{"formula": "rearranged bare (0001)-oriented beta-Si3N4 surface after adsorbing 18.7 × 10¹⁴ H atoms/cm²", "case": "surface unit cell of 1.50 nm²", "xc": "r2SCAN+rVV10", "remark": "a rebuilt layer, which a real surface needn't reach; from a provisional projection", "mean ICOHP in the unmodified structure for the back bonds to N that remain intact when surface Si binds 3 added H and is lifted [eV]": -8.11, "mean ICOHP per surviving Si–N back bond on the modified surface (lifted surface Si bonded to 3 of the added H atoms) [eV]": -7.59}
{"formula": "B1 zirconium(III) nitride", "case": "substitutional S on the Zr site (SZr)", "xc": "RPBE", "remark": "not checked against measurements", "minimum principal component of the elastic dipole tensor (positive = expansive) [eV]": 9.4, "P_2, elastic dipole tensor eigenvalue with P_1 ≤ P_2 ≤ P_3 (positive for expansion) [eV]": 9.4, "maximum eigenvalue of the elastic dipole tensor P_ij (positive = expansive) [eV]": 10.8}
{"formula": "GeS2 in non-crystalline form", "case": "one N2 molecule, at one cell's bottleneck, in a ring of 9 Ge and 9 S atoms, centred 2.42 Å from the nearest atom of the undisturbed glass, closest contact N to S 3.11 Å, at the transition state", "xc": "r2SCAN+rVV10", "remark": "a learned potential made the glass; the energy may include a settling of the glass", "QTAIM charge of the molecule [e]": -0.04, "bond length r of the molecule [Å]": 1.113, "Δr_max of the host atoms [Å]": 0.67, "glass strain energy [eV]": 0.24}
{"formula": "diffusion of the pair of substitutional Al and a vacancy on Ta sites along the (11-21) twin boundary in WC-type TaN", "xc": "PBEsol", "remark": "not checked against measurements; not relaxed in its magnetic state", "minimum migration barrier over directions, relative to the bulk value [eV]": -0.38, "migration barrier in the easiest direction minus the bulk's, plus the segregation energy [eV]": -2.54}
{"formula": "gaseous Mo(CO)5(NMe3)", "case": "name: pentacarbonyl(trimethylamine)molybdenum", "xc": "G0W0@ωB97X-D3(BJ)//ωB97X-D3(BJ)", "remark": "not checked against measurements", "IE of occupied level 7, numbered from the top with degenerate levels merged [eV]": 14.1, "IE of occupied level 8, numbered from the top with degenerate levels merged [eV]": 14.6, "IE of occupied level 9, numbered from the top with degenerate levels merged [eV]": 14.8, "IE of occupied level 10, numbered from the top with degenerate levels merged [eV]": 15.1, "IE of occupied level 11, numbered from the top with degenerate levels merged [eV]": 15.4, "IE of occupied level 12, numbered from the top with degenerate levels merged [eV]": 15.6}
{"formula": "a shorted capacitor of polar (Pca21) Hf0.5Zr0.5O2 (001) between W(110) electrodes", "case": "8 cation planes thick, ordered alloy, bcc W strained to fit the film, abrupt single-domain model, polarization counted from cubic fluorite, with Mo in place of the metal of the electrode's first plane at its top interface", "xc": "TASK on r2SCAN+rVV10 geometries", "remark": "not checked against measurements; such voltages were far off in lab checks, mostly with the wrong sign", "built-in potential at zero displacement field (top minus bottom electron barrier) [V]": -0.17}
{"formula": "Ru(tmm)(CO) adsorbed on Al/Ru-terminated RuAl(110)", "case": "tmm: trimethylenemethane", "xc": "optB88-vdW//rev-vdW-DF2", "remark": "the same calculation in rev-vdW-DF2 missed its lab check", "reaction energy to form it from solid ruthenium and gaseous CH4, H2O and H2 [eV]": 4.55}
{"formula": "interstitial W in amorphous Zr2Al2O7", "case": "for q = +1, averaged over cells with only the lowest-energy site of each counted", "xc": "r2SCAN", "remark": "this method missed its lab check; a learned potential made the glass", "NN distance around W [Å]": 1.98}
{"formula": "Ru (elemental ruthenium)", "sg": "P63/mmc", "case": "decohesion at a (0001) layer of gold atoms substituting for ruthenium, Au areal density 3.95 nm⁻², i.e. 1 per 4 in-plane primitive cells, uncharged cell, interlayer spacing 2.13 Å at the cut", "xc": "r2SCAN+rVV10 on r2SCAN geometries", "remark": "not checked against measurements", "rigid ΔW_sep per Au atom (doped minus pure crystal) [eV]": -1.62, "critical stress σ_c for rigid cleavage, estimated at the r²SCAN peak-stress opening [GPa]": 36.4, "relative change in maximum cleavage stress with respect to the pristine crystal, estimated at the separation where the r²SCAN traction peaks [%]": -13.3}
{"formula": "Mg/Mo co-substituted wurtzite AlN with cation-site fractions of 37.5% Mg and 12.5% Mo", "case": "0 GPa, Al24Mg18Mo6N48 quasirandom supercell, single configuration", "xc": "r2SCAN+rVV10", "remark": "an electronic state is unsure", "mean interatomic distance from Al to its bonded neighbors [Å]": 1.888}
{"formula": "interstitial Rh in amorphous LaAlO3", "case": "for q = +2, averaged over cells with only the lowest-energy site of each counted", "xc": "r2SCAN", "remark": "a learned potential made the glass", "net atomic charge of Rh from Bader analysis [e]": 0.90, "total magnetic moment [μB]": 1}
{"formula": "Al8Mo3", "sg": "C2/m", "case": "missing Al atom complexed with a N interstitial (V_Al–N_i), V_Al(4i) whose nearest neighbor is Mo at 2.55 Å, β = 101°", "xc": "PBEsol", "remark": "not checked against measurements", "formation energy above that of the most favorable N site, at the Al-rich extreme where the formation energy of a native defect falls to zero [eV]": 1.61, "formation energy above that of the most favorable N site, at the Mo-rich extreme where the formation energy of a native defect falls to zero [eV]": 0.65, "E_f − E_f,min for N sites at mid-range chemical potentials [eV]": 1.11}